Simulation summary

WO(AsO₄) (C2/c) / r2SCAN+U / average Bader charge of W 3.00 e / average Bader charge of As 2.89 e / average Bader charge of O -1.18 e
Cd₂OSe (Pnma) / DFT (r2SCAN) / average Bader charge of Cd 1.04 e / average Bader charge of O -1.20 e / average Bader charge of Se -0.88 e
RbCu₂H₃ (Cmcm) / DFT (r2SCAN) / average Bader charge of Rb 0.80 e / average Bader charge of Cu 0.22 e / average Bader charge of H -0.41 e
Zr3Co2Ge4 (C2/m) / DFT (r2SCAN) / average Bader charge of Zr 1.51 e / average Bader charge of Co -0.43 e / average Bader charge of Ge -0.92 e
Ta₄Mo (I4/m) / DFT (r2SCAN) / average Bader charge of Ta 0.16 e / average Bader charge of Mo -0.65 e
Fr₅H₃I₂ (C2/m) / r2SCAN+rVV10 / average Bader charge of Fr 0.78 e / average Bader charge of H -0.76 e / average Bader charge of I -0.82 e
Sc2ZrGaN (P4/mmm) / DFT (r2SCAN) / average Bader charge of Sc 1.45 e / average Bader charge of Zr 1.27 e / average Bader charge of Ga -2.09 e / average Bader charge of N -2.09 e
Cu3P (P63cm) / DFT (r2SCAN) / average Bader charge of Cu 0.25 e / average Bader charge of P -0.74 e